First-principles data

When Zn5Al2 in P4/mbm is calculated with r2SCAN meta-GGA, the closest Zn–Zn contact distance is 2.56 Å and the shortest Zn–Al bond length is 2.66 Å.